Calculated properties

Crystal	Symmetry	Method	ΔEf [eV per atom]
CaC4O4	I4/mcm	r2SCAN meta-GGA	-1.23
rhombohedral Sn2NaAs2	R-3m, rhombohedral	optB86b-vdW	-0.27
tetragonal AlFeMn	P4/nmm, tetragonal	r2SCAN+rVV10	-0.19
monoclinic BiTeS4	P2/m, monoclinic	rev-vdW-DF2	-0.04
monoclinic Mo2GdLiO8	P2/c, monoclinic	r2SCAN+U	-2.48
monoclinic In2Na2GeS6	Cc, monoclinic	r2SCAN meta-GGA	-0.93
monoclinic Cd7Li5	C2/m, monoclinic	r2SCAN meta-GGA	-0.22
Zn3PBr3	Pm	HSEsol	-0.77